Calculated properties

initially bare cubic TaN(100), after replacing 5.2 N per nm² by 3 F each, removal of one surface atom as TaF5(g), in-plane supercell area: 0.77 nm2
functional: r2SCAN+rVV10
remark: not checked against measurements; a rebuilt layer, which a real surface needn't reach; an upper bound; its electronic state is in doubt; r2SCAN+rVV10's magnetism here may be an artefact; the slab may be too thin; the starting surface has a lower form
removal energy (at the easiest site found, with any ligands taken from the surface): 8.10 eV

Zn2SnO4 (P4122) with a 6.25% Ta fraction on the Sn sublattice (7.7×10²⁰ cm⁻³), regularly spaced neutral dopants, constrained to the pristine r2SCAN cell, no SO coupling
functional: LAK on r2SCAN geometries
remark: not checked against measurements
shift of the valence band edge on doping (aligned at the host's cores): -0.031 eV
spectral weight kept by the valence band edge: 96 %
share of the valence band edge on Ta: 0.0 %
shift of the conduction band edge on doping (aligned at the host's cores): 0.036 eV
spectral weight kept by the conduction band edge: 99 %
share of the conduction band edge on Ta: 0.5 %

amorphous phase of In-Ga-Zn-O with 3:2:1 cation stoichiometry, O atom (bonded to 3 In and 1 Ga at 1.87 to 2.29 Å), no defects, quench #3
functional: LAK on r2SCAN geometries
remark: such values missed their lab check; a learned potential made the glass
quadrupole coupling C_Q of ¹⁷O: 2.36 MHz

second transition state of Sc-O bond rupture in Sc(OH)2(H2O)-OSc(OH)2(H2O), modelling Sc2O3, by H2O2(aq) keeping its O-O bond, 3 further explicit waters, etchant at 1 mol/L, a path on which the metal first binds the new group; at this point: H transfer
functional: B3LYP-D4/C-PCM
Sc-O distance (bond to the leaving group): 2.088 Å
magnitude of the imaginary frequency: 497 cm-1

amorphous In-Ga-O with In:Ga = 1:1, O atom (neighbours Ga at 1.96 Å (which has 5 O), In at 2.15 Å (5 O), In at 2.21 Å (4 O), In at 2.31 Å (6 O); 2.65 Å from the defect) at an O vacancy holding one H (charge +1; as H on metal; the missing O was bonded to 2 In and 1 Ga; nearest metals Ga at 1.7 Å, In at 2.2 Å, In at 2.3 Å, In at 3.6 Å and In at 3.7 Å)
functional: LAK on r2SCAN geometries
remark: such values missed their lab check; a learned potential made the glass
quadrupole coupling C_Q of ¹⁷O: -2.57 MHz
field-gradient asymmetry η: 0.74

Pca2₁ Hf0.75Zr0.25O2 with 3.12% Ba on cation sites, compensated by vacancies on 1.56% of O sites, zero stress, single Hf23Zr8BaO63 SQS, homogeneous polarization switching via Pbcm, O ions crossing the cation planes
functional: r2SCAN
remark: the same calculation in r2SCAN+rVV10 missed its lab check; real films switch at far lower fields
intrinsic coercive field from the path's steepest slope (forward): 18.7 MV/cm
intrinsic coercive field from the path's steepest slope (backward): 17.7 MV/cm

Si(100)(2×1) with two F atoms per dimer (one on each Si), etch step ClF(g) → Cl (on the site's own Si) + F (on a further Si and a further Si), with the surface's Si-Si parted (the first reaction of ClF near the Si-Si dimer bond of (*Si)2(*SiF)SiF), lateral cell size: 1.18 nm²
functional: HSE06-D3(BJ)//r2SCAN+rVV10
remark: not checked against measurements
reaction energy (from the separated reactants to the product): -3.61 eV

excess Co atom dissolved in OSG (SiCOH) with 1 methyl : 3 Si, charge: 0, configurational average over supercells
functional: r2SCAN+rVV10 on r2SCAN geometries
remark: not checked against measurements; the glass is a bond-switching model; an electronic state is unsure
barrier to migrate 10 Å from its lowest site: 1.35 eV

amorphous phase of In-Ga-Zn-O with 1:3:6 cation stoichiometry, Ga atom (bonded to 4 O; to 5 O without the defect; 2.26 Å from the defect) at an O vacancy holding one H (charge +1; as H on metal; the missing O was bonded to 1 Ga and 3 Zn; nearest metals Zn at 1.6 Å, Ga at 2.3 Å, Zn at 2.5 Å, Ga at 3.0 Å and Zn at 3.2 Å)
functional: LAK on r2SCAN geometries
remark: such values missed their lab check; a learned potential made the glass
quadrupole coupling C_Q of ⁷¹Ga: 18.9 MHz

diffusion of the pair of substitutional S and a vacancy on Si sites along the coincidence interface of Si-terminated NiSi2(111) with O-terminated α-quartz SiO2(0001), matched at 7:4 surface cells, rotated by 19.1°, SiO2 strained by 2.4% and 2.4%
functional: r2SCAN
remark: this method missed its lab check; an idealized interface; metastable, as the host can rebuild around the defect
segregation energy from the same defect in bulk NiSi2 (negative if bound): -1.24 eV

surface obtained from the bare (111) face of bixbyite-structured Y2O3 by exchanging 6.2 O per nm² for 2 Br apiece, in-plane supercell area: 1.94 nm2
functional: r2SCAN+rVV10
remark: a rebuilt layer, which a real surface needn't reach
mean Bader charge (added Br bonded to 3 Y): -0.70 e
mean Br-Y bond length (added Br bonded to 3 Y): 2.911 Å

α-cristobalite SiO2(101) with 4.9 single silanols per nm², reaction O-VOCl2* + H → O-VOCl* + HCl (ligand's removal by a hydrogen atom; following O-H* + VOCl3 → O-VOCl2* + HCl; the grafted V is bonded to one O of the surface), 1.63 nm² cell
functional: RPBE//r2SCAN+rVV10
remark: not checked against measurements
adsorption energy before reaction (negative if bound): 0.04 eV
reaction energy (from the separated reactants to the separated products): -1.24 eV
reaction energy (from the separated reactants to the adsorbed products, before desorption): -1.29 eV
desorption energy of the gaseous product: 0.05 eV

Ga–Sb bond cleavage in GaCl2(H2O)-SbH2 (a cluster model of GaSb) by HCl in aqueous solution, microsolvated by 3 additional H2O, c(preassociated etchant) = 1 mol/L, entering ligand first adds to the metal center
functional: LC-ωPBE-D3(BJ)/SMD//B3LYP-D4
remark: this method missed its lab check; the vibrations don't confirm a saddle; includes the metal's uptake of water; the metal may hold too few waters
Gibbs energy of the third transition state relative to the separated reactants (Ga-Sb breaks, 25 °C): 28.7 kJ/mol

CH3OH* → CH3* + OH* on PF3-precovered Rh(111) (3.0 PF3/nm²), periodic surface cell of 1.01 square nanometres
functional: rev-vdW-DF2
C-O distance in the transition state (breaking bond): 1.97 Å
magnitude of the transition state's imaginary frequency (rigid slab): 555 cm-1
net Bader charge on the adsorbate in the transition state: -0.09 e
zero-point correction to the forward barrier: -0.13 eV

gas-phase electron-impact dissociative ionization of SbCl3·THF to neutral SbCl2·THF + Cl⁺, with 2 electrons outgoing, thf: tetrahydrofuran
functional: ωB97M-V//ωB97X-D3(BJ)
remark: not checked against measurements
thermochemical threshold energy at 0 K: 16.41 eV

C_O near the a-HfO2/a-InGaZn4O7 interface, 0.2 Å into the a-HfO2 from interface 1
functional: HSE06
remark: one site in one model; a metastable level; includes a wider rearrangement of the stack; an unsure charge correction; its depth differs with its charge; this method missed its lab check
transition level above valence band of amorphous InGaZn4O7 (+5/+4): 1.40 eV

HfZrO4 (P-1), Zn on Hf's site, an ordered alloy
functional: HSE06
remark: the host's gap may be too narrow
transition level above valence band (0/-2): 1.37 eV
transition level below conduction band (0/-2): 4.08 eV

rutile TiO2 (P42/mnm), arsenic dopant on an oxygen site
functional: HSE06
remark: this charge state isn't settled
distance from the As atom to its nearest neighbour, O (charge +7): 1.66 Å
displacement of the As atom from the lattice site (charge +7): 1.69 Å

amorphous Ta2O5 with 4.7 OH/nm², reaction O-H* + O-TaCl4* → (O)2TaCl3* + HCl (later ligand exchange; following O-H* + TaCl5 → O-TaCl4* + HCl; the grafted Ta is bonded to one O of the surface; one surface proton has also moved), 1.27 nm² simulation cell
functional: RPBE//r2SCAN+rVV10
remark: not checked against measurements; may be largely strain; one patch of a glass that a learned potential made
reaction energy (to the separated products): 0.50 eV
reaction energy (to the adsorbed products, before desorption): 0.50 eV

gaseous SiMe(NC4H8), name: methyl(pyrrolidino)silicon
functional: binary-encounter-Bethe (BEB) theory on G0W0 levels//ωB97X-D3(BJ)
remark: not checked against measurements
total electron-impact ionization cross section at 70 eV: 20.4 Å²
total electron-impact ionization cross section at 100 eV: 19.6 Å²
total electron-impact ionization cross section at 200 eV: 15.2 Å²
total electron-impact ionization cross section at 500 eV: 8.74 Å²
total electron-impact ionization cross section at 1000 eV: 5.26 Å²

the reaction Si3H8* → SiH3SiH2* + SiH3* on Si-terminated MnP-type RhSi(011) (axes b < a < c) precovered with 10.1 F per nm², 1.58 nm² cell
functional: harmonic transition-state theory on optB88-vdW//rev-vdW-DF2
remark: the same calculation in rev-vdW-DF2 missed its lab check on clean surfaces' barriers; the layer has a lower arrangement that the search missed; the surface itself rearranges; counts from the reactant's rearranged layer; the top may be too high, as its layer is in a higher form than the reactant's; may include a further rebuilding of the surface; only an estimate, as no saddle converged
log10 of the reaction probability per collision from the gas (300 °C, if the layer doesn't block it): -8.8

crystalline GaAlAs2 (P-4m2) with 3.4×10²⁰ cm⁻³ of Be impurities at 3.12% Ga-site occupancy, non-SOC calculation, ordered alloy host at its undoped r2SCAN lattice constants, periodic neutral impurity array
functional: LAK on r2SCAN geometries
remark: the same calculation in HSE06 missed its lab check
optical effective mass along c (undoped host with as many holes in rigid bands): 0.482 m_e
optical effective mass perpendicular to c (undoped host with as many holes in rigid bands): 0.484 m_e

amorphous In-Ga oxide (In:Ga = 3:1), O atom (neighbours Ga at 1.91 Å (which has 4 O), In at 2.25 Å (5 O), In at 2.26 Å (5 O), In at 2.53 Å (6 O); 3.18 Å from the defect) at an O vacancy (charge +2; the missing O was bonded to 2 In and 2 Ga; nearest metals Ga at 2.3 Å, In at 2.3 Å, Ga at 2.4 Å, In at 2.6 Å and Ga at 3.4 Å)
functional: r2SCAN
remark: such values missed their lab check; a learned potential made the glass; includes a lasting rearrangement of the glass
quadrupole coupling C_Q of ¹⁷O: 2.83 MHz
field-gradient asymmetry η: 0.84

amorphous In-Zn oxide (In:Zn = 1:2), O atom (bonded to 3 In and 1 Zn at 1.92 to 2.48 Å), defect-free, quenched sample 5
functional: LAK on r2SCAN geometries
remark: such values missed their lab check; a learned potential made the glass
quadrupole coupling C_Q of ¹⁷O: -1.88 MHz